When the second reaction intermediate for Si–N bond cleavage by HF in the silicon nitride cluster model Si(NH2)2F-NHSiH3 in aqueous solution (6 further explicit waters, etchant at 1 mol/L, associative path; at this point: adduct) is calculated with B3LYP-D4/C-PCM, the Si–N distance to the leaving group is 1.785 Å, the new Si–O bond length is 1.936 Å and the angle of the new bond relative to the bond to the leaving group is 172 °.
We ran B3LYP-D4/C-PCM on the first transition state for cleavage of the Si-N bond in the silicon nitride cluster model Si(OH)3-N(SiH3)2 by aqueous HF2⁻ (3 further explicit waters, etchant at 1 mol/L, associative path; at this point: Si-F forms) and found that its Si–N distance to the leaving group is 1.738 Å, its imag. freq. (abs. value) is 133 cm⁻¹, its Si-F distance (forming bond) is 2.149 Å and its entering group–reaction centre–leaving group angle is 83 °.
When the third intermediate in the aqueous cleavage of the Si-N bond of Si(NH2)2F-NHSiH3 (a cluster model of silicon nitride) by HF with HCl (3 further explicit waters, etchant at 1 mol/L, its parts already together, associative path; at this point: adduct) is calculated with B3LYP-D4/C-PCM, the Si–N distance to the leaving group is 1.948 Å, the new Si–O bond length is 1.856 Å and the angle of the new bond relative to the bond to the leaving group is 88 °.
When the second intermediate state on the reaction path for Si–N bond rupture by HF in water-solvated Si(NH2)3-NHBH2 (cluster model for SiBN) (3 further explicit waters, etchant at 1 mol/L, associative path; at this point: adduct) is calculated with B3LYP-D4/C-PCM, the Si–N distance to the leaving group is 1.844 Å.
We ran B3LYP-D4/C-PCM on the first saddle point on the reaction path for Si–N bond breaking by water with H3PO4 assistance in the water-solvated SiN_x model cluster Si(NH2)2F-N(SiH3)2 (3 further explicit waters, etchant at 1 mol/L, associative path; at this point: Si-O forms) and found that its Si–N distance to the leaving group is 1.695 Å, its imag. freq. (abs. value) is 44 cm⁻¹, its Si-O distance (forming bond) is 3.214 Å and its entering group–reaction centre–leaving group angle is 78 °.
We ran B3LYP-D4/C-PCM on the third intermediate in the aqueous cleavage of the Si-N bond of SiF3-NHSiH3 (a cluster model of silicon nitride) by two HF (3 further explicit waters, etchant at 1 mol/L, its parts already together, associative path; at this point: adduct) and found that its Si–N distance to the leaving group is 1.956 Å.
When the fifth intermediate in the aqueous cleavage of the Si-N bond of Si(NH2)2F-NHSiH3 (a cluster model of silicon nitride) by HF with acetic acid (3 further explicit waters, etchant at 1 mol/L, its parts already together, associative path; at this point: adduct) is calculated with B3LYP-D4/C-PCM, the Si–N distance to the leaving group is 1.970 Å, the new Si–O bond length is 1.707 Å and the angle of the new bond relative to the bond to the leaving group is 91 °.
We ran B3LYP-D4/C-PCM on the second reaction intermediate for cleavage of the Si–N bond in Si(NH2)(OH)2-N(SiH3)2 (silicon nitride cluster model) by OH⁻ in aqueous solution (3 further explicit waters, etchant at 1 mol/L, associative path; at this point: adduct) and found that its Si–N distance to the leaving group is 1.774 Å.
We ran B3LYP-D4/C-PCM on the third transition state in the aqueous cleavage of the Si-N bond of Si(OH)3-NHSiH3 (a cluster model of silicon nitride) by water (helped by NH4⁺) (3 further explicit waters, etchant at 1 mol/L, associative path; at this point: Si-N breaks) and found that its Si–N distance to the leaving group is 2.387 Å and its imag. freq. (abs. value) is 177 cm⁻¹.
We ran ωB97X-D3(BJ) on the gas-phase ligand exchange RuCl4 + SiH3N(CH3)2 → Ru(N(CH3)2)Cl3 + SiH3Cl and found that its Si–N interatomic distance for the bond undergoing reaction in the second reactant is 1.72 Å, its Mayer bond order of the reacting Si-N bond in the second reactant is 1.11 and its Hirshfeld atomic charge q(Si) in the second reactant is 0.34 e.
We ran B3LYP-D4/C-PCM on the first transition state for cleavage of the Si-N bond in the silicon nitride cluster model Si(OH)3-NH2 by aqueous HF2⁻ (3 further explicit waters, etchant at 1 mol/L, associative path; at this point: Si-F forms) and found that its Si–N distance to the leaving group is 1.864 Å, its imag. freq. (abs. value) is 131 cm⁻¹, its Si-F distance (forming bond) is 2.478 Å and its entering group–reaction centre–leaving group angle is 168 °.
When the third transition state in the aqueous cleavage of the Si-N bond of Si(NHSiH3)F2-NHSiH3 (a cluster model of silicon nitride) by water (helped by H3PO4) (3 further explicit waters, etchant at 1 mol/L, associative path; at this point: H transfer) is calculated with B3LYP-D4/C-PCM, the Si–N distance to the leaving group is 1.797 Å and the imag. freq. (abs. value) is 909 cm⁻¹.
When the second transition state of HF-aided water attack on the silicon nitride model cluster Si(OH)3-NHSiH3 in aqueous solution (Si–N cleavage pathway) (3 further explicit waters, etchant at 1 mol/L, associative path; at this point: Si-N breaks and H transfer) is calculated with B3LYP-D4/C-PCM, the Si–N distance to the leaving group is 2.436 Å and the imag. freq. (abs. value) is 182 cm⁻¹.
We ran B3LYP-D4/C-PCM on the first transition state in the aqueous cleavage of the Si-N bond of Si(NH2)2F-NH2 (a cluster model of silicon nitride) by OH⁻ (3 further explicit waters, etchant at 1 mol/L, associative path; at this point: Si-O forms and H transfer) and found that its Si–N distance to the leaving group is 1.714 Å, its imag. freq. (abs. value) is 80 cm⁻¹, its Si-O distance (forming bond) is 2.635 Å and its entering group–reaction centre–leaving group angle is 80 °.
We ran ωB97X-D3(BJ) on the gas-phase protolysis SiH3N(CH3)2 + CH3OH → SiH3OCH3 + HN(CH3)2 and found that its bond length r(Si–N) (reactant 1, reacting bond) is 1.72 Å, its MBO of the reacting Si–N bond in reactant 1 is 1.11, its Hirshfeld charge of Si in the first reactant is 0.34 e, its H–O interatomic distance for the bond undergoing reaction in the second reactant is 0.96 Å and its Mayer bond order of the reacting H-O bond in the second reactant is 0.98.
We ran B3LYP-D4/C-PCM on the third transition state in the aqueous cleavage of the Si-N bond of SiF3-NH2 (a cluster model of silicon nitride) by HF (3 further explicit waters, etchant at 1 mol/L, associative path; at this point: Si-O forms) and found that its Si–N distance to the leaving group is 1.900 Å, its imag. freq. (abs. value) is 77 cm⁻¹, its Si-O distance (forming bond) is 3.068 Å and its entering group–reaction centre–leaving group angle is 68 °.
We ran B3LYP-D4/C-PCM on the first transition state in the aqueous cleavage of the Si-N bond of Si(OH)3-NH2 (a cluster model of silicon nitride) by water (4 further explicit waters, in pure water, associative path; at this point: Si-O forms and H transfer) and found that its Si–N distance to the leaving group is 1.941 Å, its imag. freq. (abs. value) is 779 cm⁻¹, its Si-O distance (forming bond) is 1.999 Å and its entering group–reaction centre–leaving group angle is 172 °.
We ran B3LYP-D4/C-PCM on the first transition state in the aqueous cleavage of the Si-N bond of Si(NH2)3-NH2 (a cluster model of silicon nitride) by water (helped by ethylenediamine) (3 further explicit waters, etchant at 1 mol/L, associative path; at this point: Si-O forms and H transfer) and found that its Si–N distance to the leaving group is 1.771 Å, its imag. freq. (abs. value) is 733 cm⁻¹, its Si-O distance (forming bond) is 2.009 Å and its entering group–reaction centre–leaving group angle is 86 °.
We ran B3LYP-D4/C-PCM on the third transition state in the aqueous cleavage of the Si-N bond of Si(NH2)2F-NHSiH3 (a cluster model of silicon nitride) by OH⁻ with N(CH3)4⁺ (3 further explicit waters, etchant at 1 mol/L, its parts already together, associative path; at this point: Si-N breaks) and found that its Si–N distance to the leaving group is 2.422 Å and its imag. freq. (abs. value) is 143 cm⁻¹.
When the second transition state in the aqueous cleavage of the Si-N bond of Si(OSiH3)2(OH)-NHSiH3 (a cluster model of silicon oxynitride) by acid hydrolysis with H3O⁺ (3 further explicit waters, etchant at 1 mol/L, associative path; at this point: Si-N breaks and H transfer) is calculated with B3LYP-D4/C-PCM, the Si–N distance to the leaving group is 2.524 Å and the imag. freq. (abs. value) is 162 cm⁻¹.
When the fourth transition state in the aqueous cleavage of the Si-N bond of Si(OH)2F-NHSiH3 (a cluster model of silicon nitride) by water (helped by H3PO4) (3 further explicit waters, etchant at 1 mol/L, associative path; at this point: Si-N breaks) is calculated with B3LYP-D4/C-PCM, the Si–N distance to the leaving group is 2.923 Å and the imag. freq. (abs. value) is 77 cm⁻¹.
When the third intermediate in the aqueous cleavage of the Si-N bond of Si(NH2)2F-NHSiH3 (a cluster model of silicon nitride) by H2F3⁻ (3 further explicit waters, etchant at 1 mol/L, associative path; at this point: adduct) is calculated with B3LYP-D4/C-PCM, the Si–N distance to the leaving group is 1.805 Å, the new Si–O bond length is 1.864 Å and the angle of the new bond relative to the bond to the leaving group is 94 °.
When the intermediate in the aqueous cleavage of the Si-N bond of Si(NH2)3-NH2 (a cluster model of silicon nitride) by H2SO4 (3 further explicit waters, etchant at 1 mol/L, its parts already together, associative path; at this point: adduct) is calculated with B3LYP-D4/C-PCM, the Si–N distance to the leaving group is 1.965 Å, the new Si–O bond length is 1.718 Å and the angle of the new bond relative to the bond to the leaving group is 87 °.
When the second transition state in the aqueous cleavage of the Si-N bond of SiH(OH)2-NHSiH3 (a cluster model of silicon nitride) by F⁻ (3 further explicit waters, etchant at 1 mol/L, associative path; at this point: H transfer) is calculated with B3LYP-D4/C-PCM, the Si–N distance to the leaving group is 1.941 Å and the imag. freq. (abs. value) is 1057 cm⁻¹.